First-principles data

formula & space group & system & theory & result & experiment \\
\hline
AcZnAsO & P4/nmm & (100) face, 8.3 Å thin film & HSE06 & calculated smallest direct gap 1.734 eV & - \\
TiGeO4 & I-4m2 & (100) surface, 7.4 Å film & r²SCAN+SOC & calculated smallest direct gap 3.629 eV & - \\
ordered In$_{0.25}$Al$_{0.75}$N & R3m & (11$\bar{2}$0) face, 8.0 Å thin film & HSE06 & calculated smallest direct gap 2.399 eV & - \\
TiS$_2$I$_2$ & C2/m & free-standing 2D crystal, layer count 1 & HSE12s & calculated smallest direct gap 1.919 eV & - \\
KClF2 & R-3m & (11-20) surface, 10.8 Å film & PBEsol & calculated smallest direct gap 3.127 eV & - \\
PtS$_2$Cl$_2$ & C2/m & free-standing 2D crystal, layer count 1 & GW (G0W0@r²SCAN) & calculated smallest direct gap 2.128 eV & - \\
CdZn2Se3 & Cc & (010) surface, 6.1 Å film & HISS & calculated smallest direct gap 3.016 eV & - \\
Cs3Rb3Bi2 & P3m1 & (11-20) surface, 12.9 Å film & HSE06 & calculated smallest direct gap 0.363 eV & - \\
Y$_2$ScAlO$_6$ & P2$_1$/c & - & vdW-DF3-opt2 & calculated smallest direct gap 4.710 eV & - \\
anatase TiO$_2$ & I4$_1$/amd & (101) face, 10.5 Å thin film & r2SCAN & calculated smallest direct gap 3.418 eV & bulk TiO2 (anatase, I41/amd): smallest direct gap = 3.5 eV \\
Pb$_2$CdSSe$_2$ & Imm2 & - & HSE06 & calculated smallest direct gap 1.634 eV & - \\
NaTaN2 & I-42d & (110) surface, 11.3 Å film & HSE06 & calculated smallest direct gap 2.115 eV & - \\
Br1 Cl2 Rb1 Sr1 & P4/mbm, no. 127 & - & sX-LDA & calculated smallest direct gap 5.363 eV; hole mass (harmonic mean over directions) 2.046 m_e & - \\
ordered ZnSn$_{0.5}$Si$_{0.5}$N$_2$ & Pmn2$_1$ & (010) face, 11.2 Å thin film & TASK & calculated smallest direct gap 2.205 eV & - \\
WMo2S4Te2 & Cm & - & HSE06+D3 & calculated smallest direct gap 1.990 eV & - \\
BaAuBiSe$_3$ & P2$_1$/m & (001) face, 9.1 Å thin film & HSE06 & calculated smallest direct gap 2.025 eV & - \\
In$_5$GaTeSe$_5$ & Cm & - & HISS & calculated smallest direct gap 1.472 eV; hole mass (harmonic mean over directions) 0.306 m_e & - \\
ordered InGa$_{0.5}$Al$_{0.5}$Se$_3$ & C2/c & (110) face, 8.7 Å thin film & HLE16 & calculated smallest direct gap 1.794 eV & - \\
LiVF6 & C2/m & (100) surface, 11.3 Å film & HISS & calculated smallest direct gap 5.481 eV & - \\
CaGeO$_3$ perovskite & Pnma & (001) face, 5.3 Å thin film & HISS & calculated smallest direct gap 4.954 eV & - \\
W4MoS7Se3 & Cm & - & rVV10 & calculated smallest direct gap 1.553 eV & - \\
ordered Mg$_{0.6}$Hg$_{0.4}$Se & I$\bar{4}$m2 & (100) face, 6.4 Å thin film & HISS & calculated smallest direct gap 2.168 eV & - \\
ordered InAs$_{0.2}$Sb$_{0.8}$ & Cm & (010) face, 9.1 Å thin film & HISS+SOC & calculated smallest direct gap 1.479 eV & - \\
CaBe$_2$P$_2$ & P$\bar{3}$m1 & (11$\bar{2}$0) face, 9.3 Å thin film & LDA & calculated smallest direct gap 1.479 eV & - \\
foordite SnNb$_2$O$_6$ & - & (001) face, 8.3 Å thin film & PBEsol & calculated smallest direct gap 2.285 eV & - \\
TiSiO4 & P21/c & (001) surface, 9.5 Å film & r2SCAN & calculated smallest direct gap 2.440 eV & - \\
ordered Mg$_{0.5}$Hg$_{0.5}$S & Pna2$_1$ & (100) face, 14.2 Å thin film & rSCAN & calculated smallest direct gap 1.968 eV & - \\
LiCaAs & - & (001) film, about 8 Å thick, with Sr for the outermost Ca & r2SCAN & calculated smallest direct gap 0.628 eV & - \\
NaCd4As3 & R-3m & (11-20) surface, 11.1 Å film & HSE06 & calculated smallest direct gap 0.246 eV & - \\
As$_2$OS$_2$ & P1 & free-standing 2D crystal, 2 layers thick & r²SCAN+D3(BJ) & calculated smallest direct gap 1.946 eV & - \\
CaZnSbH & R3m & - & PBEsol+D3(BJ) & calculated smallest direct gap 1.085 eV & - \\
Rb3Cd2Cl7 & I4/mmm & - & HSE06 & calculated smallest direct gap 4.383 eV & - \\